Computed values

Task: estimate the B3LYP-D4/C-PCM result for the second intermediate state on the reaction path for Ti–O bond rupture by H₃PO₄ in water-solvated Ti(OH)₃-OTi(OH)₃ (cluster model for TiO₂) (1 further explicit water, etchant at 1 mol/L, a path on which the metal first binds the new group; at this point: with the bond whole and a new group other than water on the metal).
Answer: Ti–O distance to the leaving group 2.014 Å

Q: What does ωB97X-D3(BJ) give for the gas-phase protolysis Ti(CH3)Cl3 + HCOOH → Ti(HCOO)Cl3 + CH4?
A: The r(Ti–O) for the bond formed in the first product is 2.00 Å, the Ti-O Mayer BO (bond formed, product 1) is 1.17, the charge on Ti in the first product from Hirshfeld population analysis is 0.47 e, the interatomic distance R(H-C) of the newly created bond in the second product is 1.10 Å and the H–C Mayer bond order in the second product (new bond) is 1.00.

Task: estimate the ωB97X-D3(BJ) result for the gas-phase protolysis TiCpCl3 + HCOOH → Ti(HCOO)Cl3 + CpH.
Answer: r(Ti–O) for the bond formed in the first product 2.00 Å, Ti-O Mayer BO (bond formed, product 1) 1.17, charge on Ti in the first product from Hirshfeld population analysis 0.47 e, interatomic distance R(H-C) of the newly created bond in the second product 1.11 Å and H–C Mayer bond order in the second product (new bond) 0.92

Task: estimate the r2SCAN result for the Ti-O pair (Ti on Al's site and O off-centre on a vacant Ni site) in NiAl (Pm-3m) (CsCl type structure, 108-site supercell).
Answer: pair separation r(Ti–O) for the most stable structure identified 1.97 Å